Computed values

wurtzite GaN with As on 2.08% of the anion sites, stress-free, Ga48N47As cell, uniform polarization reversal through the layered hexagonal structure by GGA-PBEsol (remark: not checked against measurements) -> activation barrier for ferroelectric switching 468.9 meV per formula unit, energy of the polarization-reversed state with respect to the starting state, for a fixed dopant arrangement 0.0 meV per formula unit, spontaneous polarization P$_s$ (half the switched charge along c) 132.4 μC/cm2
polar o-HfO$_2$ co-doped on the cation sublattice with Ca (3.12%) and Ta (6.25%), stress-free, one quasi-random Hf29Ta2CaO64 cell, lowest unconstrained path found for polarization reversal in 32 formula units by HSE06 on r²SCAN+rVV10 geometries (remark: not checked against measurements) -> activation barrier for ferroelectric switching 66.6 meV per formula unit
polar orthorhombic (Pca21) Hf0.5Zr0.5O2 with La on 6.25% of the cation sites and P on 6.25% of the cation sites, stress-free, one quasi-random Hf14Zr14La2P2O64 cell, uniform polarization reversal with the polar and spacer layers swapping roles by HSE06 on r²SCAN+rVV10 geometries (remark: not checked against measurements; the polar phase is strongly distorted; a more distorted form of the stress-free polar phase is lower) -> activation barrier for ferroelectric switching 34.3 meV per formula unit
polar orthorhombic (Pca21) ZrO2 with Y on 3.12% of the cation sites, Gd on 3.12% of the cation sites and compensating vacancies on 1.56% of the O sites, stress-free, one quasi-random Zr30YGdO63 cell, lowest unconstrained path found for polarization reversal in 32 formula units by r²SCAN+rVV10 (remark: not checked against measurements) -> activation barrier for ferroelectric switching 28.9 meV per formula unit